Simulation summary

Formula & Space group & System & Method & Result \\
\hline
Sn$_{2}$YMg & P4/mmm & - & PBEsol & electronic DOS in a window of about ±0.4 eV centered on the Fermi energy 0.496 states/eV per atom \\
CoIrSrO$_{6}$ & P312 & - & PBEsol+DMFT & largest lasting magnetic moment of any d shell in the paramagnetic regime 0.057 Bohr magnetons; maximum short-time (τ = 0) d-shell moment 1.276 Bohr magnetons \\
WMoS2Se2 & Pmm2 & neutral S vacancy (next to 1 Mo and 2 W), 24-atom cell & rVV10 & calculated HOMO-LUMO gap 0.117 eV \\
SrSnS2 & P21/m & (100) surface, 4.2 Å film & HSE06 & electron affinity χ 2.13 eV \\